pristine Ta(110) surface, reaction CCTBA → CO* + C11H10Co2O5* (dissociative adsorption), 1.23 nm² cell by RPBE//r2SCAN+rVV10 (remark: not checked against measurements) → adsorption energy before reaction (negative if bound) -5.29 eV, reaction energy (from the separated reactants to the product) -5.32 eV
amorphous Ga-Zn-O with Ga:Zn = 5:1, O atom (bonded to 3 Ga and 1 Zn; to 2 Ga and 1 Zn without the defect; 2.32 Å from the defect) at an O vacancy holding one H (charge -1; as H on metal; the missing O was bonded to 3 Ga; nearest metals Ga at 1.8 Å, Ga at 1.8 Å, Ga at 2.5 Å, Ga at 3.4 Å and Ga at 3.7 Å) by LAK on r2SCAN geometries (remark: such values missed their lab check; a learned potential made the glass; metals trap two of the electrons) → quadrupole coupling C_Q of ¹⁷O 1.81 MHz
the reaction AlH2(CH2CHCH2)* → AlH2* + CH2CHCH2* on Al-terminated Ni2Al3(10-11) by harmonic transition-state theory on r2SCAN+rVV10//rev-vdW-DF2 (remark: the same calculation in rev-vdW-DF2 missed its lab check on barriers; the barrier may be too low, as DFT didn't follow the whole path) → log10 of the forward rate constant in s⁻¹ (200 °C) 8.0, log10 of the forward rate constant in s⁻¹ (300 °C) 8.9, log10 of the forward rate constant in s⁻¹ (400 °C) 9.5, log10 of the backward rate constant in s⁻¹ (300 °C, per site at unit coverages) 6.2, log10 of the reaction probability per collision from the gas (300 °C) 0.0
alpha-quartz GeO2 in P3121, interstitial Ru, in the lowest form on its migration path by HSE06 (remark: the supercell may bias an open shell's anisotropy; not checked against measurements) → lowest principal value of the elastic dipole (positive if it expands the crystal) (charge +1, Fermi level at the valence band top) -1.4 eV, middle principal value of the elastic dipole (positive if it expands the crystal) (charge +1, Fermi level at the valence band top) 2.1 eV, highest principal value of the elastic dipole (positive if it expands the crystal) (charge +1, Fermi level at the valence band top) 5.7 eV
aqueous cleavage of the Si-O bond of Si-OH at a bridgehead of the cage Si(OSiH2O)3SiH (a cluster model of SiO2) by acid hydrolysis with H3O⁺, 3 further explicit waters, etchant at 1 mol/L, associative path by ωB97M-V/SMD//B3LYP-D4 (remark: this method missed its lab check; probably too high, as the hydronium must stay beside the bond) → electronic energy of the reactant complex relative to the separated reactants -37.0 kJ/mol, electronic energy of the first transition state relative to the separated reactants (Si-O forms and H transfer) 11.5 kJ/mol, electronic energy of the intermediate relative to the separated reactants (adduct) 9.6 kJ/mol, electronic energy of the second transition state relative to the separated reactants (Si-O breaks and H transfer) 11.8 kJ/mol, electronic energy of the product complex relative to the separated reactants -34.3 kJ/mol
La-doped m-HfO2 (P21/c), 6.25 cat% La, with 1.56% compensating O vacancies, clamped to the polar phase's (001) plane at +1% biaxial strain, in its own lowest orientation, one quasi-random Hf30La2O63 cell by HSE06 on r2SCAN+rVV10 geometries (remark: not checked against measurements) → energy relative to the polar Pca21 film -33.2 meV per formula unit
decomposition of adsorbed Co(CO)3(NO) to adsorbed Co(CO)3 and NO over Al/Co-terminated CoAl(110) with 17.6 preadsorbed cobalt atoms per square nanometer, 0.91 nm² cell by harmonic transition-state theory on RPBE//rev-vdW-DF2 (remark: may include the slab's own magnetism; no saddle was found on the path; may be too fast, as any rise to the separated fragments isn't counted) → log10 of the reaction probability per collision from the gas (300 °C) -1.4
first transition state in the aqueous oxidation of the Ge-Si bond of Ge(OH)3-SiH3 (a cluster model of SiGe) by H2O2 with F⁻, 3 further explicit waters, etchant at 1 mol/L, its parts already together, multistep oxidation; at this point: Si-F forms by B3LYP-D4/C-PCM → Ge-Si distance (bond to the leaving group) 2.386 Å, magnitude of the imaginary frequency 126 cm-1
adsorbate-free Al(111), Co atom (in C11H10Co2O5; bonded to 5 C, and to Al of the surface) of the adsorbed product of the step CCTBA → CO* + C11H10Co2O5* (CCTBA dissociates at its Co-C bond), coverage 0.91 per nm² by r2SCAN on r2SCAN+rVV10 geometries (remark: the product may have lower forms) → Bader charge of Co (ground state) 0.40 e, Bader charge of Co (with the core hole, counting its charge) 0.32 e, adsorbate's gain of Bader electrons with the core hole (which overstates the charge transfer) 0.79
4H-SiC, complex of Ti on the Si site and an interstitial H atom, 4H polytype, charge 0, spin 1/2, on the quasi-cubic site of Si, about Cs symmetry, nucleus: Si with 4 C at 1.84 to 1.93 Å, 2.83 Å from the atom with the most spin by HSE06 (remark: this charge is never the stable one; the isotropic part lacks core polarization) → isotropic ²⁹Si hyperfine coupling a -44.5 MHz, axial ²⁹Si hyperfine coupling b (A∥ = a + 2b) -1.23 MHz
Ti in P63/mmc, suspended 1.02 nm diameter [10-10]-oriented nanowire, 24 atoms per repeat, 300 K, current along the wire by r2SCAN (remark: not checked against measurements; magnetic here, unlike the bulk, perhaps spuriously; a lower magnetic state may have been missed) → ballistic conductance (Fermi level shifted by -0.2 eV) 4.82 G₀, ballistic conductance (Fermi level shifted by -0.1 eV) 3.37 G₀, ballistic conductance (Fermi level shifted by +0.1 eV) 2.35 G₀, ballistic conductance (Fermi level shifted by +0.2 eV) 2.28 G₀
wurtzite AlN in P63mc, O on N's site next to Zr on Al's site, charge -1, spin 1/2, about Cs symmetry, nucleus: Al with 4 N at 1.88 to 1.90 Å, 5.32 Å from the atom with the most spin, mean of 2 alike by r2SCAN on HSE06 geometries → quadrupole coupling eQVzz/h of ²⁷Al 1.61 MHz, net spin on the atom (in its Voronoi cell) 0.005 electrons
monoclinic HfO2 in P21/c, In on Hf's site next to a vacancy of O, charge -3, on the O site with 3 Hf at 2.04 to 2.14 Å, atom: O with 2 Hf at 2.02 to 2.08 Å and 1 In at 2.14 Å, 2.1 Å from the defect by PBEsol ΔSCF on r2SCAN geometries (remark: such values missed their lab check) → core-level O 1s binding-energy shift (relative to the same site in the perfect crystal) -0.94 eV, core-level O 1s binding-energy shift (relative to the mean over O's sites in the perfect crystal) -1.18 eV
a C dangling bond (backed by three Si) with added F near the interface of SiO2 on the polar faces of 4H-SiC (model 3), 0.9 Å into the 4H-SiC from interface 2, the C face, (000-1), of 4H-SiC against SiO2 by HSE06 (remark: one site in one model; the site was built around H, so may be tight; a lower structure may be missing; not checked against measurements) → binding energy (positive if bound) relative to interstitial F 7.1 Å into the 4H-SiC (Fermi level at the VBM of 4H-SiC) 3.48 eV, binding energy (positive if bound) relative to interstitial F 7.1 Å into the 4H-SiC (Fermi level at mid-gap of 4H-SiC) 3.88 eV, binding energy (positive if bound) relative to interstitial F 7.1 Å into the 4H-SiC (Fermi level at the CBM of 4H-SiC) 1.14 eV
Langmuir–Hinshelwood step Al(CH3)(a) + H(a) → Al(a) + CH4(a) on the (100) face of Rh by harmonic transition-state theory on r2SCAN+rVV10//rev-vdW-DF2 (remark: the same calculation in rev-vdW-DF2 missed its lab check on barriers) → log10 of the forward rate constant in s⁻¹ (200 °C, per site at unit coverages) -3.1, log10 of the forward rate constant in s⁻¹ (300 °C, per site at unit coverages) -0.4, log10 of the forward rate constant in s⁻¹ (400 °C, per site at unit coverages) 1.6, log10 of the backward rate constant in s⁻¹ (300 °C, per site at unit coverages) 3.0
rhombohedral Bi2Se3, interstitial Pt atom by r2SCAN+rVV10 (remark: this charge state isn't settled) → distance from the Pt atom to its nearest neighbour, Se (charge +2) 2.55 Å